At the rev-vdW-DF2 on r2SCAN+rVV10 geometries level, one Zr atom on suspended monolayer 1H-MoS$_2$ where the two S atoms of one column are both exchanged for O (remark: not checked against measurements; assumes that the spin changes freely) shows an out-of-plane migration barrier through the layer from the landing site of 2.63 eV. According to harmonic transition-state theory on r2SCAN+rVV10//rev-vdW-DF2, the reaction Al(Me-amd)* → Al* + Me-amd* on Al-terminated Ni2Al3(10-11) (Me-amd: N,N'-dimethylacetamidinate) (remark: the same calculation in rev-vdW-DF2 missed its lab check on barriers) has a 200 °C forward rate constant, log10(k/s⁻¹) of 4.8, a 300 °C forward rate constant, log10(k/s⁻¹) of 6.3, a 400 °C forward rate constant, log10(k/s⁻¹) of 7.4 and a 300 °C reverse rate constant per site at unit coverages, log10(k/s⁻¹) of 0.8. At the r2SCAN+rVV10 level, (0001)-oriented wurtzite Al$_{0.67}$Sc$_{0.33}$N between shorted (111)-oriented platinum electrodes (8 cation planes thick, ordered alloy with zigzag chains of the rarer cation, fcc Pt strained to fit the film, single domain, with 1/3 F added for each outermost cation at its top interface, polarized toward the top interface, planes counted from the interface that the polarization points away from) (remark: not checked against measurements) shows an out-of-plane polar shift between the cation and anion sublattices at cation layer 7 of 0.47 Å and an out-of-plane polar shift between the cation and anion sublattices at cation layer 8 of 0.19 Å. According to PBEsol, a free-standing (0001) slab, 1.19 nm thick, of hexagonal cobalt metal (Co) [P6$_3$/mmc] (6-atomic-layer slab, ordered N adsorption on the top side at a coverage of 9.6 × 10¹⁴ atoms/cm²) has a N height above the topmost atom of the film of 0.97 Å and a shortest N–Co adsorbate–substrate distance of 1.73 Å. According to PBEsol (partly with r2SCAN force constants) + T-matrix and Boltzmann transport, a substitutional tellurium atom (Te$_{\mathrm{Si}}$) in diamond cubic elemental silicon (charge state q = 0) (remark: the same calculation in r2SCAN missed its lab check; rough, as it's largely extrapolated to long waves; rough, as its electronic state depends on the k-points; sensitive to a small gap between the defect's levels) has a phononic thermal conductivity at 300 K with 1 × 10²¹ defects per cubic centimetre of 16.1 W/m-K. According to PBEsol on r2SCAN geometries, an extra B atom in amorphous Zr41Si11N48 (relaxed from the largest voids, mean over sites) (remark: not checked against measurements; a learned potential made the glass) has a dissolution energy relative to bulk B of 0.33 eV. At the r2SCAN+rVV10 on rev-vdW-DF2 geometries level, an ordered monolayer of the phosphonic acid C7H9O3P (R-PO(OH)2 → RPO3H* + ½ H2, R = benzyl) on bare Pt(111) (4.28 molecules per nm², 2 per cell) (remark: not checked against measurements) shows a SAM formation energy per molecule vs the unfunctionalized surface and gas-phase precursor (negative if exothermic) of -1.33 eV and a surface work function prior to functionalisation of 5.84 eV. According to PBEsol, the band of the in-plane vibration of H bonded to three Ir (the higher in wavenumber of 2 such; one mode per cell) at the reacting site before the step F* + H* → HF (earlier: HF dissociates at a bond to H) on pristine Ir(111) (cell area 1.0 nm²) (remark: such values missed their lab check in r2SCAN+rVV10) has a harmonic normal-mode frequency of 711 1/cm. According to transition-state theory with Eckart tunneling on ωB97M-V//ωB97X-D3(BJ), the gas-phase conversion of Ta(CH$_3$O)$_2$(NH$_2$)$_3$ to Ta(CH$_3$O)(NH$_2$)$_4$ via protonolysis by NH$_3$ with release of CH$_3$OH (remark: this method missed its lab check on rates) has a base-10 logarithm of the high-pressure-limit probability of reaction per collision at 100 °C of -12.3, a base-10 logarithm of the high-pressure-limit probability of reaction per collision at 200 °C of -10.8, a base-10 logarithm of the high-pressure-limit probability of reaction per collision at 300 °C of -9.8 and a base-10 logarithm of the high-pressure-limit probability of reaction per collision at 400 °C of -9.0. According to LAK on r2SCAN geometries, an O atom (bonded to 1 Ga and 3 Zn; 3.29 Å from the defect) at interstitial H (charge +1; as a hydroxyl; nearest metals Ga at 2.4 Å, Ga at 2.5 Å, Zn at 2.8 Å, Zn at 2.8 Å and Ga at 3.0 Å) in amorphous ternary oxide containing gallium and zinc in a mole ratio of 1 to 1 (remark: such values missed their lab check; a learned potential made the glass) has a C_Q (e²qQ/h) of ¹⁷O of -1.13 MHz. At the r2SCAN level, an interfacial O vacancy in Al-doped HfO$_2$/SiO$_2$ on Si(001) (0.8 Å into the amorphous SiO2 from interface 2, the first interface of SiO2 with HfO2, total charge 0, reaction: Si-Si + H2 → Si-H + H-Si) (remark: one path at one site in one model; may include a change elsewhere in the stack; not checked against measurements) shows a ΔE$_{IS}$ vs. neutral site + H$_2$(g) of 0.13 eV, an apparent activation energy relative to the separated neutral site and gas-phase H$_2$ of 2.77 eV and an E$_{FS}$ − E(site⁰) − E(H$_2$, gas) of -0.10 eV. According to r2SCAN+rVV10, the band of the bend of OH bonded to In and Si (one mode per cell) at the reacting site before the step In-O-H* + HfCl4 → In-O-HfCl3* + HCl (earlier: InMe3 binds at O-H and loses Me as CH4, then H2O replaces the grafted group's Me with OH, releasing CH4 (twice)) on α-cristobalite SiO$_2$(101) surface with 4.9 single silanol groups per nm² (cell area 1.6 nm²) (remark: not checked against measurements) has an I$_{IR}$ per cell (E ⊥ surface) of 140 km/mol. At the rev-vdW-DF2 level, the reaction CoCp(CO)2* → Co(CO)2* + (Cp)* on Si-terminated CoSi2(111) precovered with 6.1 I per nm² (surface cell area 1.49 nm²) (remark: this method missed its lab check on clean surfaces' barriers; the layer rearranges into a higher form than its reference, and a lower one may exist; the search may have missed a lower arrangement of the layer; a lower path may have been missed; only an estimate, as no saddle converged; DFT didn't follow the whole path) shows an activation energy from the adsorbed reactant of 2.02 eV and an E$_{TS}$ relative to the gas-phase reactant of 1.49 eV. At the G0W0@ωB97X-D3(BJ)//ωB97X-D3(BJ) level, gaseous SeOF3 (name: trifluorooxoselenium) (remark: not checked against measurements) shows a binding energy of occupied level 7, counted from the highest, with levels of like energy grouped of 16.4 eV, a binding energy of occupied level 8, counted from the highest, with levels of like energy grouped of 16.7 eV, a binding energy of occupied level 9, counted from the highest, with levels of like energy grouped of 17.3 eV, a binding energy of occupied level 10, counted from the highest, with levels of like energy grouped of 18.1 eV, a binding energy of occupied level 11, counted from the highest, with levels of like energy grouped of 19.1 eV and a binding energy of occupied level 12, counted from the highest, with levels of like energy grouped of 19.6 eV. At the harmonic transition-state theory on optB88-vdW//rev-vdW-DF2 level, the reaction Rh(C2H4)2(acac)* → Rh(C2H4)(acac)* + C2H4* on Rh(111) precovered with 10.2 H per nm² (1.57 nm² cell, acac: acetylacetonate) (remark: the same calculation in rev-vdW-DF2 missed its lab check on clean surfaces' barriers; DFT didn't follow the whole path; may be too fast, as any rise to the separated fragments isn't counted) shows a 200 °C forward rate constant, log10(k/s⁻¹) of 9.2, a 300 °C forward rate constant, log10(k/s⁻¹) of 10.1, a 400 °C forward rate constant, log10(k/s⁻¹) of 10.7 and a log10(s$_r$) at 300 °C, with s$_r$ the reactive sticking coefficient without blocking by the layer of 0.0. At the r2SCAN on HSE06 geometries level, a calcium–chlorine defect pair (Ca$_{\mathrm{Al}}$–Cl$_{\mathrm{O}}$) in alpha-aluminum(III) oxide (+2 charge state, S = 1, near-C1 symmetry) shows a sum of Al atomic spin populations of -0.03 electrons, a sum of Ca atomic spin populations of 0.03 electrons, a sum of Cl atomic spin populations of 0.01 electrons and a sum of O atomic spin populations of 1.99 electrons. According to r2SCAN with half a core hole, an O atom (neighbours Zn at 1.99 Å (which has 4 O), In at 2.09 Å (5 O), In at 2.14 Å (5 O), In at 2.21 Å (6 O)) in amorphous ternary oxide containing indium and zinc in a mole ratio of 2 to 1 (quenched sample no. 6, free of defects, convolved with a 1 eV broadening function, energies calibrated on the observed peak of ZnO) (remark: such values missed their lab check; a learned potential made the glass) has a X-ray absorption onset E$_{onset}$ at the O K edge (0.25 Mb criterion) of 531.58 eV, an O K-edge absorption centroid position in the 528–548 eV window of 538.69 eV, an O K-edge XAS peak position (1st of 2 peaks) of 535.9 eV and an energy position of oxygen K-edge XANES peak 2 of 2 of 539.2 eV. According to rev-vdW-DF2, Si3H8 adsorbed on Si-terminated tetragonal MoSi2(112) precovered with 4.0 N(CH3)2 per nm² (1.24 nm² cell) has a Bader charge on the adsorbate (net) of 0.00 e, a ΔΦ (after minus before adsorption) of 0.10 eV and a highest harmonic wavenumber of the adsorbate of 2166 1/cm. According to RPBE on r2SCAN geometries, interstitial manganese diffusion in tetragonal N$_5$Ta$_4$ [I4/m] has a μ(Mn) in the lowest-energy state of 3.68 Bohr magnetons. At the r2SCAN ΔSCF on r2SCAN+rVV10 geometries level, a C atom (in C5H7O2; bonded to 3 H and C; one of 2 alike) of reacted acetylacetone (enol) (split into C5H7O2 (on In) and H (on O)) on bixbyite-phase In$_2$O$_3$(111) after hydroxylation, with 3.4 OH/nm² in bridging positions (θ = 0.56 nm⁻²) (remark: not checked against measurements; other products may be lower) shows a C 1s binding energy shift referenced to gas-phase 2,4-pentanedione (C bonded to 3 H and C), mean over 2 such atoms of -1.65 eV, an initial-state part of the C 1s shift (relative to C bonded to 3 H and C in gaseous Hacac, a mean over 2 such atoms) of -0.49 eV and a final-state (screening) part of the C 1s shift (relative to C bonded to 3 H and C in gaseous Hacac, a mean over 2 such atoms) of -1.16 eV. At the r2SCAN level, an O atom (bonded to 4 Zn; 3.55 Å from the defect) at an O vacancy (charge 0; the missing O was bonded to 3 In and 1 Zn; nearest metals In at 2.2 Å, In at 2.3 Å, Zn at 2.4 Å, Zn at 3.2 Å and Zn at 3.2 Å) in amorphous In-Ga-Zn-O (In:Ga:Zn = 2:1:3) (remark: not checked against measurements; a learned potential made the glass; it may ionize in a larger cell; includes a lasting rearrangement of the glass; with the core hole its sign may differ) shows an initial-state O 1s core-level binding energy shift relative to the O average in the defect-free film of 0.05 eV and an O 1s BE shift (initial state only, same atom, defective minus pristine) of 0.10 eV. According to DD-PBE0 on HSE06 geometries, a lithium–titanium defect pair (Li$_{\mathrm{Mg}}$–Ti$_{\mathrm{Mg}}$) in B1 magnesium monoxide (charge 0, spin 1/2, about Cs symmetry, nucleus: Li with 6 O at 2.08 to 2.24 Å, part of the defect, 3.0 Å from the atom with the most spin) has an isotropic hyperfine constant a(⁷Li) of -0.08 MHz, a ⁷Li dipolar hyperfine coupling T (A∥ = a$_{iso}$ + 2T) of 1.08 MHz, a nuclear quadrupole coupling constant of lithium-7 of -0.02 MHz and a ∫(ρ↑ − ρ↓) dV over the atom's Voronoi cell of 0.000 electrons. According to optB86b-vdW, a GaSe multilayer of 4 layers with stacking sequence AbbA, CaaC, AbbA, BccB (atomic planes listed from the bottom, A/B/C for anions and a/b/c for cations) (remark: not checked against measurements; sensitive to the choice of valence shells) has a van der Waals gap between the facing atomic planes of layers 1 and 2 from the bottom of 3.214 Å, a van der Waals gap between the facing atomic planes of layers 2 and 3 from the bottom of 3.210 Å and a van der Waals gap between the facing atomic planes of layers 3 and 4 from the bottom of 3.213 Å. At the r2SCAN level, a Zn atom (neighbours O at 1.95, 1.97 and 1.98 Å; H at 1.66 Å; nearest metal Zn at 2.92 Å; 1.66 Å from the defect) at an O vacancy holding two H (charge +2; as one H on metal and a hydroxyl; the missing O was bonded to 1 In and 2 Zn; nearest metals Zn at 1.9 Å, Zn at 2.0 Å, In at 2.2 Å, Zn at 2.7 Å and Zn at 3.1 Å) in amorphous In-Ga-Zn-O (In:Ga:Zn = 5:1:6) (remark: not checked against measurements; a learned potential made the glass; without the cell's charged background, about 0.2 eV higher per unit of positive charge; with the core hole its sign may differ) shows an initial-state Zn 1s core-level binding energy shift relative to the Zn average in the defect-free film of 0.37 eV and a Zn 1s BE shift (initial state only, same atom, defective minus pristine) of 0.60 eV. According to TASK on r2SCAN+rVV10 geometries, an orthorhombic (Pca2_1) ZrO$_2$(001) ferroelectric capacitor with Ti-terminated TiN(111) electrodes at zero bias (8 cation planes thick, rock-salt TiN strained to fit the film, abrupt single-domain model, polarization counted from cubic fluorite, with 1/2 H added for each outermost cation at its top interface, polarized away from the top interface) (remark: not checked against measurements; a band edge is near the Fermi level in r2SCAN+rVV10, so carriers may spill into the film; electrons in the film probably pin an interface's barrier; a band edge is near the Fermi level in r2SCAN+rVV10, so carriers may spill into the film in the reference capacitor; electrons in the film probably pin an interface's barrier in the reference capacitor) has a top-interface CBO shift from the stoichiometric-interface value of -0.15 eV. At the r2SCAN level, an Si-site As substitution at the coincidence interface joining tetragonal MoSi$_2$(110) to TiN(001) (solute on an Si site, 1.4 Å from the interface, 1.06 nm²/solute, 6:12 matched surface cells, rotated 1.7°, TiN strained by 2.7%/-3.8%) (remark: not checked against measurements; an idealized interface, with no sites tried inside the TiN) shows a segregation energy relative to a substitutional site in bulk MoSi$_2$ (negative = favorable segregation) of -0.63 eV. At the rev-vdW-DF2 level, the band of the Al-O stretch of OH bonded to Al and Hf (mixed with the rock of CH2 bonded to Al and C; one mode per cell) at the reacting site after the step O-H* + AlEt3 → O-AlEt2* + C2H6 on hydroxylated monoclinic HfO$_2$($\bar{1}$11) with terminal and bridging OH densities of 2.3 and 2.3 nm⁻² respectively (cell area 1.3 nm²) (remark: the product may have lower forms) shows an avg. bond length (stretching bonds) of 1.863 Å. According to rev-vdW-DF2, the band of the symmetric Mo-N stretch of NH2 bonded to two Mo (one mode per cell) at the reacting site after the step NH3 → NH2* + H* (NH3 dissociates at a bond to H) on O/Mo(110) (2×1), 0.5 ML in threefold hollow sites (cell area 1.1 nm²) (remark: not checked against measurements; the product may have lower forms) has an I$_{IR}$ per cell (E ⊥ surface) of 0.7 km/mol. At the r2SCAN level, Ni on Si's site at the C core of the basal 90° Shockley partial in SiC [P63mc] (4H polytype, Burgers vector 1/3⟨1-100⟩, line along ⟨11-20⟩, glide plane (0001), core structure: glide set, with the single-period reconstruction, one defect per 12.3 Å of line) shows a shortest bond length of Ni at the dislocation core in the 0 charge state of 1.86 Å, a Löwdin charge on Ni at the dislocation core in charge state 0 of 1.03 e, a Hirshfeld moment on the Ni atom at the dislocation core (q = 0) of 1.03 Bohr magnetons, a core-centre distance of the minimum-energy site, charge 0 of 1.6 Å and an excess Voronoi volume of its most stable site in the clean dislocation core, for charge state 0 of 2.7 %. According to PBE0-D3(BJ)//ωB97X-D3(BJ), the gas-phase protolysis TaH2Cl3 + H2 → TaH3Cl2 + HCl (remark: the same calculation in ωB97M-V missed its lab check on activation energies; the saddle lies below the separated products) has a singlet TS enthalpy relative to isolated reactants (T = 298 K) of 125.5 kJ/mol. At the RPBE ΔSCF on r2SCAN+rVV10 geometries level, a Cl atom (in AlCl2; bonded to Al, and to Ta of the surface) of the adsorbed product of the step AlCl3 → AlCl2* + Cl* on bare Ta(110) surface (θ = 0.81 nm⁻²) (remark: not checked against measurements; the product may have lower forms) shows a ΔBE(Cl 2p3/2) vs. Cl bonded to Al in AlCl$_3$(g) (adsorbate-free surface work function Φ added) of -2.69 eV. According to ωB97M-V/C-PCM//B3LYP-D4, water-induced Ge–Ge bond scission in the GeH$_2$(GeH$_3$)-GeH$_3$ cluster model of germanium in aqueous solution (adduct-free direct route in pure H₂O, 4 explicit waters in addition to the reactants) (remark: this method missed its lab check) has a Gibbs free energy of the reactant complex relative to the separated reactants at 25 °C of 42.6 kJ/mol, a first-TS Gibbs energy measured from the separated reactants, Ge-O forms, Ge-Ge breaks and 2 H transfers, 25 °C of 187.5 kJ/mol, a relative Gibbs energy ΔG of the intermediate (bond cleaved, incoming group bound to the central atom, 25 °C, separated reactants as zero) of 184.9 kJ/mol and a G(product complex) − G(separated reactants) at 25 °C of 52.8 kJ/mol.